Computed values

Compound; System; Theory; Remark; Result
β-Si3N4(0001) with 6.0 OH and 6.0 NH per nm², carrying the product of O-H* + Mo(C6H6)2 → O-Mo(C6H6)(C6H6·H)*; reaction Mo(C6H6)(C6H6·H)* + H2 → Mo(C6H6·H)(H2)* + C6H6 (with the co-reactant's H-H bond parted), surface cell area 1.50 nm²; r2SCAN+rVV10; "not checked against measurements; a lower path may exist; a structure isn't fully relaxed; its electronic state is in doubt; the saddle may be that of another motion; the slab has a lower form"; "ETS − EIS, with the adsorbed state as initial state (IS) 0.91 eV; energy of the transition state with respect to the separated reactants 0.83 eV"
bare W(110); "reaction Hf(NMe2)4 → C8H23HfN4* + H* (by C-H scission; Hf(NMe2)4 = tetrakis(dimethylamido)hafnium) at a full inhibitor layer of butanethiol (bound by BuSH → C4H9S* + ½ H2; 6.1 per nm²), 1.48 nm² cell, gas at 10 Pa"; transition-state theory on rev-vdW-DF2//r2SCAN+rVV10; "not checked against measurements; from a constrained structure, not a true saddle; the final products' energy is unknown; with estimated vibrations"; "log10 of the net turnover frequency in s⁻¹ at 150 °C, neglecting competing reactions -89.0; log10 of the net turnover frequency in s⁻¹ at 250 °C, neglecting competing reactions -73.3; log10 of the net turnover frequency in s⁻¹ at 350 °C, neglecting competing reactions -62.6"
clean (100)-oriented TiN surface; "reaction [C8H17O3P]H* + MoCl5 → [C8H17O3P]MoCl4* + HCl at a full inhibitor layer of octylphosphonic acid (bound by OctPO3H2 → PC8H18O3* + ½ H2; 5.0 per nm²), less one molecule per cell,, surface cell area 1.78 nm²"; r2SCAN+rVV10; not checked against measurements; reaction energy to the adsorbed products, relative to the separated reactants -1.20 eV
a-HfO2 with a surface OH coverage of 6.7 per nm²; "tris(cyclopentadienyl)lanthanum adsorbed on a full inhibitor layer of butanethiol (bound by BuSH + OH* → C4H9S* + H2O; 3.3 per nm²), less one molecule per cell,, surface cell area 1.19 nm²"; HSE06-D3(BJ)//r2SCAN+rVV10; "not checked against measurements; one patch of a glass that a learned potential made"; molecular adsorption energy, E(surface + molecule) − E(surface) − E(molecule) -1.56 eV